- amorphous InGaZnO4 quenched at 270 K/ps, O atom (of those within 4 Å) whose 1s level changes most at an O vacancy (charge 0): LAK on r²SCAN geometries (remark: such values missed their lab check; a learned potential made the glass; some sites may ionize in a larger cell; some sites aren't minima in HSE06; some sites include a lasting rearrangement of the glass) size of the quadrupole coupling C_Q of ¹⁷O (mean over 32 sites) 3.41 MHz, size of the quadrupole coupling C_Q of ¹⁷O (lowest of 32 sites) 1.22 MHz, size of the quadrupole coupling C_Q of ¹⁷O (highest of 32 sites) 5.72 MHz, scatter (1σ) of the size of the quadrupole coupling C_Q of ¹⁷O (over 32 sites) 1.26 MHz, size of the quadrupole coupling C_Q of ¹⁷O (mean over the 3 sites where it's bonded to 2 Ga and 1 Zn) 4.13 MHz, size of the quadrupole coupling C_Q of ¹⁷O (mean over the 3 sites where it's bonded to 2 In, 1 Ga and 1 Zn) 2.35 MHz